## Si vacancy with added H near the interface of Si3N4 on Si(001), Si side of interface 1, d = 3.8 Å
r2SCAN meta-GGA results
remark: one site in one model; shallow levels aren't counted; the passivant doesn't stay bonded at the defect; includes a wider rearrangement of the stack; a broken-symmetry spin state
energetically favored charge state with E_F at the VBM of silicon: 1 e
stable charge state at the Si CBM: -1 e

## a shorted capacitor of polar (Pca21) Hf0.5Zr0.5O2 (001) between W(110) electrodes, 8 cation planes thick, ordered alloy, bcc W strained to fit the film, abrupt single-domain model, polarization counted from cubic fluorite, with 1/2 O removed for each outermost cation at its top interface, polarized toward the top interface
TASK on r²SCAN+rVV10 geometries results
remark: not checked against measurements
through-thickness electric field in the film (positive along P, negative against it): -2.2 MV/cm

## 4H-silicon carbide in #186, S–B complex (S_C–B_Si), 4H polytype, charge +1, on the Si site with 4 C at 1.88 to 1.89 Å and the C site with 4 Si at 1.88 to 1.90 Å, atom: B with 3 C at 1.69 Å and 1 S at 2.07 Å, part of the defect
r²SCAN ΔSCF results
remark: such values missed their lab check, which had only other elements
B 1s binding energy minus that of boron substituting for silicon in charge state -1: 1.42 eV
initial-state B 1s binding-energy shift with respect to the B_Si defect with charge -1: 1.25 eV
final-state component of the B 1s CLS (vs. B_Si with q = -1): 0.17 eV

## amorphous In-Zn oxide (In:Zn = 5:1), In atom (bonded to 5 O and 1 H; to 5 O without the defect; 1.90 Å from the defect) at interstitial H (charge -1; as H on metal; nearest metals In at 1.8 Å, In at 1.9 Å, Zn at 2.2 Å, Zn at 3.5 Å and In at 3.5 Å)
r2SCAN meta-GGA results
remark: such values missed their lab check, which had only other elements; a learned potential made the glass; usually not the lowest form at this charge
¹¹⁵In nuclear quadrupole coupling constant (C_Q): -214 MHz
asymmetry parameter η of the electric field gradient tensor: 0.86

## diffusion of the pair of substitutional Cl and a vacancy on Si sites along the (101) twin boundary in MnP-type NiSi
RPBE results
remark: not checked against measurements
diffusion barrier along [010]: 1.83 eV
diffusion barrier along [-101]: 1.70 eV
migration barrier along the easiest direction, referenced to bulk: 0.42 eV
migration barrier in the easiest direction minus the bulk's, plus the segregation energy: -0.36 eV

## H adatom on Ir(211) precovered with 9.1 CO per nm², supercell area of 1.09 nm²
optB88-vdW//rev-vdW-DF2 results
remark: the same calculation in rev-vdW-DF2 missed its lab check on clean surfaces
H2(g)-referenced formation energy: -0.39 eV
change in adsorption energy relative to the clean surface (positive = weaker binding): 0.32 eV

## amorphous In-Ga-Zn oxide (In:Ga:Zn = 10:1:1), O atom (bonded to 3 In; 3.63 Å from the defect) at an O vacancy with one H 2.1 Å away (charge -1; as H on metal; the missing O was bonded to 3 In and 1 Zn; the metals nearest to the vacant site are In at 1.6 Å, In at 1.8 Å, Zn at 2.4 Å, In at 2.8 Å and In at 3.5 Å)
r2SCAN meta-GGA results
remark: not checked against measurements; a learned potential made the glass; it may ionize in a larger cell; metals trap two of the electrons, and in HSE06 such forms are almost never as stable as charge +1; without the cell's charged background, about 0.2 eV higher per unit of positive charge; with the core hole its sign may differ
O 1s binding energy shift in the initial-state approximation, relative to the O mean in the pristine film: -0.64 eV
initial-state O 1s core-level binding energy shift relative to the same atom in the defect-free structure: 0.03 eV

## product complex of the gas-phase protolysis Sc(MeCp)3 + CH3OH → Sc(CH3O)(MeCp)2 + MeCpH, singlet; MeCpH: 1-methylcyclopentadiene
PBE0-D3(BJ)//ωB97X-D3(BJ) results
remark: not checked against measurements
enthalpy change from the free reactants at 298 K: -87.7 kJ/mol